Simulation summary

amorphous InGaZnO4 of low density (4.75 g/cm³), Zn atom (bonded to 4 O; 3.30 Å from the defect) at an O vacancy holding two H (charge 0; as two H on metals; the missing O was bonded to 1 In and 3 Zn; nearest metals Zn at 1.9 Å, In at 2.0 Å, Zn at 2.1 Å, Zn at 2.9 Å and Zn at 3.1 Å) | HSE06 on r2SCAN geometries (remark: such values missed their lab check; a learned potential made the glass) | C_Q(⁶⁷Zn): -22.5 MHz